Mg₂TeSe [P-4m2, tetragonal] was studied in r²SCAN+rVV10, where its bulk modulus equals 44 GPa.
AgNiF₆ [P-1, triclinic] was studied in r²SCAN+U+rVV10, where its bulk modulus equals 51 GPa.
Within r2SCAN, Hf₁₂Re₃Os₆Ag₅ [Cmmm, orthorhombic] is found to have a bulk modulus of 190 GPa.
Within r²SCAN+rVV10, trirutile-type Bi₂MgO₆ is found to have a bulk modulus of 147 GPa.
Within r2SCAN, BaLaPd₂ [P4/mmm, tetragonal] is found to have a bulk modulus of 50 GPa.
CuAlCOCl₄ [P-1, triclinic] was studied in r²SCAN+rVV10, where its bulk modulus equals 12 GPa.
Within r2SCAN, Nb₂WC₃ [P-62m, hexagonal] is found to have a bulk modulus of 311 GPa.
Within r2SCAN, Ti₂Mn₃Ge [P6₃/mmc, hexagonal] is found to have a bulk modulus of 95 GPa.